Simulation summary

r2SCAN+rVV10 gives C$_{13}$HF$_9$N$_2$ (space group P$\bar{1}$) a d$_{NN}$(H–N) of 1.02 Å, a d$_{NN}$(C–F) of 1.32 Å, a d$_{NN}$(C–N) of 1.33 Å and a shortest C–C distance of 1.37 Å. r2SCAN+U predicts that CuZn(SO$_4$)$_2$ (space group P2$_1$/c) has a d$_{NN}$(S–O) of 1.46 Å, a d$_{NN}$(Cu–O) of 1.92 Å and a d$_{NN}$(Zn–O) of 2.00 Å.